Calculated properties

orthorhombic zirconium disilicide (ZrSi$_{2}$) (Cmcm), C49 structure, axes c < a < b, in shear on (010) along [001], other stresses relaxed
functional: r2SCAN
relative volume change at 17.5% shear strain: 3.3 %
relative volume change at 19.2% shear strain: 3.9 %
relative volume change at 21% shear strain: 4.5 %

tetragonal tantalum trialuminide (TaAl$_{3}$) (I4/mmm), D0₂₂ structure, equibiaxial tension in (001), normal direction relaxed
functional: r2SCAN
dilatation (V − V$_{0}$)/V$_{0}$ at ε$_{biaxial}$ = 0.8%: 1.3 %
dilatation (V − V$_{0}$)/V$_{0}$ at ε$_{biaxial}$ = 2%: 3.2 %
dilatation (V − V$_{0}$)/V$_{0}$ at ε$_{biaxial}$ = 4%: 6.4 %
dilatation (V − V$_{0}$)/V$_{0}$ at ε$_{biaxial}$ = 6%: 9.5 %
dilatation (V − V$_{0}$)/V$_{0}$ at ε$_{biaxial}$ = 8%: 12.5 %
dilatation (V − V$_{0}$)/V$_{0}$ at ε$_{biaxial}$ = 10%: 15.4 %

hexagonal tantalum disilicide (TaSi$_{2}$) (P6$_{2}$22), C40-type, sheared along [$\bar{1}$2$\bar{1}$0] on the (0001) plane, remaining stresses relaxed to zero
functional: r2SCAN
relative volume change at 20% shear strain: 1.1 %
relative volume change at 20.5% shear strain: 1.2 %
relative volume change at 21% shear strain: 1.2 %
relative volume change at 21.4% shear strain: 1.3 %
relative volume change at 21.9% shear strain: 1.4 %
relative volume change at 22.8% shear strain: 1.8 %

rhombohedral antimony(III) telluride (Sb$_{2}$Te$_{3}$) (R$\bar{3}$m), tetradymite structure, tensile loading in the [0001] direction, all other stress components relaxed to zero
functional: r²SCAN+rVV10
ΔV/V$_{0}$ at 12.5% tensile strain: 10.2 %
ΔV/V$_{0}$ at 15% tensile strain: 12.7 %

cubic cobalt aluminide (CoAl) (Pm$\bar{3}$m), relaxed (110)[001] shear, constant hydrostatic P = 4 GPa, stress and strain measured from the pressurized state
functional: r2SCAN
remark: run without spin, though a magnetic state lies lower at the highest stress
relative volume change at 1.4% shear strain: 0.0 %
relative volume change at 3.5% shear strain: 0.1 %
relative volume change at 7% shear strain: 0.4 %
relative volume change at 10.5% shear strain: 0.8 %
relative volume change at 14% shear strain: 1.4 %
relative volume change at 17.5% shear strain: 2.2 %

RhSi (P213), B20 structure, in shear on (001) along [010], other stresses relaxed
functional: r2SCAN
relative volume change at 15.7% shear strain: 1.1 %
relative volume change at 17.5% shear strain: 1.3 %
relative volume change at 21% shear strain: 1.8 %

tetragonal niobium trialuminide (NbAl$_{3}$) (I4/mmm), D022 structure, shear on the (001) plane in the [110] direction, remaining stresses relaxed to zero
functional: r2SCAN
remark: past the first instability in r2SCAN
relative volume change at 21% shear strain: 3.5 %
relative volume change at 24.5% shear strain: 4.7 %
relative volume change at 28% shear strain: 5.9 %

orthorhombic disilicon dinitride oxide (Si$_{2}$N$_{2}$O) (Cmc2$_{1}$), sinoite structure (c < b < a), shear system (001)[010], all other stresses zero
functional: r2SCAN
relative volume change at 1.4% shear strain: 0.0 %
relative volume change at 3.5% shear strain: -0.1 %
relative volume change at 7% shear strain: -0.2 %
relative volume change at 10.5% shear strain: -0.5 %
relative volume change at 14% shear strain: -1.0 %
relative volume change at 17.5% shear strain: -1.6 %